{"compound": "gas-phase dissociative electron attachment e⁻ + LaCl2(NMe2) → LaCl2 + NMe2⁻", "method": "r2SCAN-D4//ωB97X-D3(BJ)", "remark": "not checked against measurements", "0 K thermochemical threshold energy [eV]": 3.08}
{"compound": "gas-phase reaction InMe2(CH2tBu) → InMe2 + CH2tBu", "method": "PBE0-D3(BJ)", "remark": "not checked against measurements", "reaction enthalpy for bond cleavage at 298 K [kJ mol⁻¹]": 243.4, "ΔS(298 K, 1 bar) for the reaction [J/(mol K)]": 191}